Formula; Space group; Case; Theory; Remark; Result
amorphous InGaZnO_x (In/Ga/Zn molar ratio 4/1/1); -; "In atom (with a share of the trapped electrons; neighbours O at 2.15, 2.16, 2.21, 2.21 and 2.32 Å; nearest metal In at 2.96 Å; 2.12 Å from the defect) at an O vacancy (charge 0; the missing O was bonded to 4 In; nearest metals In at 1.8 Å, In at 2.1 Å, In at 2.2 Å, In at 2.8 Å and In at 3.5 Å)"; DFT-r2SCAN; "a learned potential made the glass; includes a lasting rearrangement of the glass"; defect-induced increase in the s-electron population of the atom's sphere 0.05
cubic gallium(III) arsenide; No. 216; S on the As sublattice at the Ga-terminated core of the Frank partial dislocation of vacancy character, Burgers vector 1/3⟨111⟩, line along ⟨110⟩, fault plane (111), lowest core structure found, one defect per 16.0 Å of line; HSE06 on r2SCAN geometries; "the same calculation in r2SCAN missed its lab check in Si; includes the potential of a charged line, which depends on the cell"; "defect–dislocation interaction energy, attraction counted as positive, Fermi energy 0.1 eV above the valence band edge 0.45 eV; defect–dislocation interaction energy, attraction counted as positive, Fermi energy 1.22 eV above the valence band edge 0.45 eV"